Simulation summary

Formula	Space group	Functional	Remark	Heat of formation [eV per atom]
Fe7Ni	Pmmm	PBEsol	-	0.03
C4 Ge1 Si7	No. 156	optPBE-vdW	doubtful: it includes the strain energy of another functional's geometry	0.66
CsTlPdSe2	Imm2	MACE-MPA-0 (machine-learned potential)	-	-0.65
Bi2 Ge1 In4 Te1	No. 121	LDA	-	-0.03